Simulation summary

At the rev-vdW-DF2 on r2SCAN+rVV10 geometries level, one Sn atom on free-standing monolayer 1T-ZrS2 with two S vacancies, one in each face and as close as they can be (remark: not checked against measurements; may not be converged; the empty opening is metastable; assumes that the spin changes freely) shows a barrier to cross the sheet from its landing position of 0.65 eV.
According to PBE0-D3(BJ)//ωB97X-D3(BJ), e + BrF<sub>5</sub> → F + BrF<sub>4</sub>+ + 2e (dissociative ionization, gas phase) (remark: not checked against measurements) has a 0 K thermochemical limit for the reaction of 13.18 eV.
According to r2SCAN+rVV10, monoclinic (P21/c) ZrO<sub>2</sub> with La on 3.12% of cation sites and Cl on 1.56% of anion sites (zero stress, one Zr<sub>31</sub>LaO<sub>63</sub>Cl special quasirandom structure (SQS)) (remark: not checked against measurements) has a shortest cell edge in the pseudocubic setting of 5.156 angstrom, a second-longest pseudocubic lattice parameter of 5.278 angstrom and a long-axis lattice parameter of the pseudocubic cell of 5.280 angstrom.
According to r2SCAN on r2SCAN+rVV10 geometries, a freestanding (110)-oriented HfO<sub>2</sub> thin film 8 cation layers thick, cut from the ferroelectric orthorhombic Pca2_1 phase (polar axis along c, 1 H<sub>2</sub>O adsorbed on each surface per 36 Å² cell) (remark: not checked against measurements) has an excess energy over the bulk monoclinic (P21/c) polymorph and free H<sub>2</sub>O molecules at 0 K of 295.5 meV per cation and an energy of the parent bulk crystal relative to the bulk monoclinic (P21/c) phase of 61.7 meV per cation.
At the HSE06 ΔSCF level, an N atom (bonded to 3 Si at 1.66 to 1.78 Å; 2.6 Å from the defect's centre; 4.5 Å into the amorphous Si3N4 from the interface at the Ga face (0001) of GaN) at an N vacancy (charge +1; 5.5 Å into the amorphous Si3N4 from the interface at the Ga face (0001) of GaN) in a stack of Si<sub>3</sub>N<sub>4</sub> on polar-face GaN (remark: atoms' shifts narrowly missed their lab check; one small model of the interface) shows an E<sub>B</sub>(N 1s, with defect) − E<sub>B</sub>(N 1s, same atom without defect) of 0.04 eV.
At the detailed balance with unit sticking on RPBE//rev-vdW-DF2 level, the CH<sub>2</sub>CHCHCH<sub>2</sub>/Ru(10-15) adsorption system (remark: the same calculation in rev-vdW-DF2 missed its lab check on binding energies) shows a log10 of the desorption rate constant in s⁻¹ at 200 °C of -3.5, a log10 of the desorption rate constant in s⁻¹ at 300 °C of 0.2 and a log10 of the desorption rate constant in s⁻¹ at 400 °C of 2.8.
At the r2SCAN-D4//ωB97X-D3(BJ) level, CF<sub>3</sub>⁻ formation from gaseous Si(CF<sub>3</sub>)Cl by electron-induced ion-pair dissociation, leaving SiCl⁺ (remark: not checked against measurements) shows a 0 K thermochemical limit for the reaction of 8.66 eV.
At the transition-state theory on r2SCAN+rVV10 level, bis(ethylcyclopentadienyl)ruthenium adsorbed on a full inhibitor layer of acetic acid (bound by AcOH + NH2* → C2H3O2* + NH3; 4.3 per nm²), less one molecule per cell, on amorphous Si<sub>3</sub>N<sub>4</sub>, surface groups: 4.3 NH<sub>2</sub>/nm² + 4.3 NH/nm² (1.16 nm² surface unit cell, gas-phase pressure of 10 Pa) (remark: not checked against measurements; one patch of a glass that a learned potential made; the slab has a lower form; with estimated vibrations) shows a log10 θ<sub>eq</sub> of the intact molecule at 250 °C, neglecting reactions of -5.8.
At the rev-vdW-DF2 level, MoO<sub>2</sub>Cl<sub>2</sub> adsorbed on the clean Rh(111) surface (non-dissociative adsorption, θ = 1.01 nm⁻²) (remark: the same calculation in r2SCAN+rVV10 missed its lab check; at best metastable, as a reacted form is lower in r2SCAN+rVV10) shows an adsorption energy (negative if bound) of -1.87 eV.
According to ωB97M-V/SMD//B3LYP-D4, the first intermediate in the aqueous cleavage of the Si-O bond of Si(OH)3-OSi(OH)F2 (a cluster model of SiO2) by acid hydrolysis with H3O⁺ (3 further explicit waters, etchant at 1 mol/L, associative path; at this point: adduct) has a Wiberg bond index (WBI) for the Si-O bond to the departing group of 0.59, an IAO charge on the central Si atom of 1.91 e and an IAO charge on the leaving O of -1.03 e.
According to scalar-relativistic PBE0, a neutral Co atom interacting with a neutral Os atom in vacuum (most stable electronic state found, E = 0 for the dissociated atoms) (remark: not checked against measurements; lacks spin-orbit coupling, which matters here) has an interaction potential at an internuclear distance of 1 Å of 135.5 eV, an interaction potential at an internuclear distance of 1.1 Å of 79.54 eV, an interaction potential at an internuclear distance of 1.2 Å of 46.23 eV, an interaction potential at an internuclear distance of 1.3 Å of 26.58 eV, an interaction potential at an internuclear distance of 1.4 Å of 15.13 eV and an interaction potential at an internuclear distance of 1.5 Å of 8.548 eV.
At the ωB97M(2)//PBE0-D3(BJ) level, the gas-phase reaction [Li(OMe)]2 → 2 Li(OMe) (remark: not checked against measurements) shows a ΔH<sub>diss</sub>(298 K) of 235.3 kJ mol⁻¹.